Crystal, Space group, System, Method, Remark, Result, experimental value
Mo2N, I41/amd, +2.4% biaxial strain in the (001) plane, PBEsol, -, a 4.317 Å; c-axis lattice parameter 7.763 Å; mass density 9.453 g/cc; nearest-neighbor distance averaged over all atoms 2.053 Å; shortest Mo–neighbor distance in the first coordination shell 2.053 Å; first-shell Mo bond distance (max.) 2.161 Å, "unstrained Mo2N (tetragonal, I41/amd): a = 4.21, c = 8.06 Å; unstrained Mo2N (β, tetragonal, I41/amd): density 9.3 g/cm³"
ScPb2TaO6, "Pmm2, no. 25", -, PBEsol, -, a 4.012 Å; unit-cell parameter b 8.116 Å; c-axis lattice parameter 4.168 Å; mass density 9.009 g/cc; nearest-neighbor distance averaged over all atoms 2.049 Å; shortest Sc–neighbor distance in the first coordination shell 1.989 Å, -
Si4C3Ge, "P3m1, no. 156", -, rVV10, -, a 3.068 Å; c-axis lattice parameter 13.49 Å; mass density 3.337 g/cc; nearest-neighbor distance averaged over all atoms 1.969 Å, -
Fe3Co4PtNi4, "Pmm2, no. 25", -, PBEsol, -, a 3.525 Å; unit-cell parameter b 3.537 Å; c-axis lattice parameter 10.69 Å; mass density 10.38 g/cc; nearest-neighbor distance averaged over all atoms 2.472 Å, -
Zr2Ti2Hf3Si5, "C2, no. 5", pressurized to 3 GPa, r2SCAN, -, a 9.473 Å; unit-cell parameter b 8.457 Å; c-axis lattice parameter 5.160 Å; mass density 7.666 g/cc; nearest-neighbor distance averaged over all atoms 2.704 Å; shortest Si–neighbor distance in the first coordination shell 2.642 Å, -
KNbH3, "Pm-3m, no. 221", -, PBE, -, a 3.984 Å; mass density 3.546 g/cc; nearest-neighbor distance averaged over all atoms 2.157 Å; shortest H–neighbor distance in the first coordination shell 1.992 Å; first-shell H bond distance (max.) 1.992 Å, -
HFeS2, "Cmcm, no. 63", pressurized to 3 GPa, PBEsol, doubtful, a 3.302 Å; unit-cell parameter b 14.56 Å; c-axis lattice parameter 4.335 Å; mass density 3.856 g/cc; nearest-neighbor distance averaged over all atoms 1.902 Å; shortest H–neighbor distance in the first coordination shell 1.610 Å, -
Ta6Ni16Si7 G phase, -, -, PBE, -, a 11.23 Å, a = 11.215 Å (Th6Mn23 type (G phase))
GeSi3C3Sn, "Cm, no. 8", +1% biaxial strain parallel to (100), r2SCAN, -, a 11.05 Å; unit-cell parameter b 3.397 Å; c-axis lattice parameter 6.080 Å; mass density 4.599 g/cc; nearest-neighbor distance averaged over all atoms 1.989 Å; shortest Ge–neighbor distance in the first coordination shell 2.283 Å, -
Ca2ScNbO6, "P4/mmm, no. 123", -, PBEsol, -, a 3.984 Å; c-axis lattice parameter 8.027 Å; mass density 4.092 g/cc; nearest-neighbor distance averaged over all atoms 2.099 Å; shortest Sc–neighbor distance in the first coordination shell 1.992 Å; first-shell Sc bond distance (max.) 2.077 Å, -
SrNb2C2, "P2/m, no. 10", -, r2SCAN, -, a 5.033 Å; unit-cell parameter b 3.269 Å; c-axis lattice parameter 5.804 Å; mass density 5.614 g/cc; nearest-neighbor distance averaged over all atoms 2.217 Å; conventional unit cell angle β 112.9 °, -
Ni2GaBi, "Pmc2_1, no. 26", "ε_[001] = +2.4%, uniaxial", PBEsol, -, a 3.665 Å; unit-cell parameter b 5.937 Å; c-axis lattice parameter 5.851 Å; mass density 10.33 g/cc; nearest-neighbor distance averaged over all atoms 2.448 Å; shortest Bi–neighbor distance in the first coordination shell 2.615 Å, -
PtNiSi2, "Pmn2_1, no. 31", -0.8% biaxial strain parallel to (100), PBE, -, a 3.551 Å; unit-cell parameter b 5.362 Å; c-axis lattice parameter 5.798 Å; mass density 9.325 g/cc; nearest-neighbor distance averaged over all atoms 2.363 Å; shortest Pt–neighbor distance in the first coordination shell 2.357 Å, -
monoclinic InSe, -, pressurized to 1 GPa, PBE+D3(BJ), -, a 11.92 Å; unit-cell parameter b 4.128 Å; c-axis lattice parameter 4.354 Å; mass density 6.436 g/cc; nearest-neighbor distance averaged over all atoms 2.676 Å; shortest Se–neighbor distance in the first coordination shell 2.676 Å, InSe (phase not stated) at ambient pressure: density 5.55 g/cm³
Sb4Se3Te3, "P-1, no. 2", -, r²SCAN+D3(BJ), -, a 4.156 Å; unit-cell parameter b 7.126 Å; c-axis lattice parameter 10.31 Å; mass density 6.142 g/cc; nearest-neighbor distance averaged over all atoms 2.867 Å; shortest Se–neighbor distance in the first coordination shell 2.754 Å, -
HfTi2Mo3N6, P3m1, -1.6% biaxial strain in the (0001) plane, r2SCAN, -, a 2.863 Å; c-axis lattice parameter 16.88 Å; mass density 8.955 g/cc; nearest-neighbor distance averaged over all atoms 2.151 Å; shortest Ti–neighbor distance in the first coordination shell 2.099 Å; first-shell Ti bond distance (max.) 2.130 Å, -
Zr3Co8Al, R3m, -1.2% uniaxial strain along [0001], PBE, -, a 4.851 Å; c-axis lattice parameter 23.45 Å; mass density 8.050 g/cc; nearest-neighbor distance averaged over all atoms 2.514 Å; shortest Co–neighbor distance in the first coordination shell 2.375 Å; first-shell Co bond distance (max.) 2.869 Å, -
YScTa2O8, "P2, no. 3", "ε_[100] = -1.5%, uniaxial", LDA, -, a 4.889 Å; unit-cell parameter b 5.582 Å; c-axis lattice parameter 5.155 Å; mass density 7.377 g/cc; nearest-neighbor distance averaged over all atoms 1.953 Å; shortest Y–neighbor distance in the first coordination shell 2.165 Å, -
Mn2ZrSnO6, "R3, no. 146", -, PBE, -, a 5.413 Å; c-axis lattice parameter 14.46 Å; mass density 5.644 g/cc; nearest-neighbor distance averaged over all atoms 2.077 Å, -
Sn2Ge3Si3, Cm, -1% uniaxial strain along [100], PBEsol, -, a 13.36 Å; unit-cell parameter b 4.102 Å; c-axis lattice parameter 7.127 Å; mass density 4.652 g/cc; nearest-neighbor distance averaged over all atoms 2.435 Å; shortest Ge–neighbor distance in the first coordination shell 2.401 Å, -
GaAl2As3, "Imm2, no. 44", -, PBEsol, -, a 4.018 Å; unit-cell parameter b 12.04 Å; c-axis lattice parameter 5.669 Å; mass density 4.220 g/cc; nearest-neighbor distance averaged over all atoms 2.456 Å, -
TaVN2, "Imm2, no. 44", -, PBE, -, a 2.876 Å; unit-cell parameter b 11.13 Å; c-axis lattice parameter 4.941 Å; mass density 10.91 g/cc; nearest-neighbor distance averaged over all atoms 2.127 Å; shortest V–neighbor distance in the first coordination shell 2.129 Å, -
Zn2As3I, "C2/c, no. 15", "ε_[010] = +0.75%, uniaxial", PBE, -, a 8.063 Å; unit-cell parameter b 9.441 Å; c-axis lattice parameter 7.799 Å; mass density 5.480 g/cc; nearest-neighbor distance averaged over all atoms 2.536 Å; shortest As–neighbor distance in the first coordination shell 2.457 Å, -
SnZrGe2Se8, "Pmm2, no. 25", pressurized to 8 GPa, PBE+D3(BJ), -, a 3.540 Å; unit-cell parameter b 5.127 Å; c-axis lattice parameter 13.72 Å; mass density 6.583 g/cc; nearest-neighbor distance averaged over all atoms 2.555 Å; shortest Se–neighbor distance in the first coordination shell 2.455 Å, -